Computed values

interstitial-type H defect near the boundary of non-crystalline Al₂O₃ on non-crystalline InGa₃Zn₂O₈, z = 0.6 Å into a-InGa₃Zn₂O₈ (z = 0 at interface 1), nearest bonded atoms 1 O at q = +1 and 1 Zn at q = -1 by TASK (remark: one site in one model; shallow levels aren't counted; its depth differs with its charge) → stable charge state across the a-InGa₃Zn₂O₈ band gap 1 e